A sheet of Hf3VSe6Te2 (space group Pm) (1 layer) was studied in r2SCAN meta-GGA, where its work function equals 5.62 eV.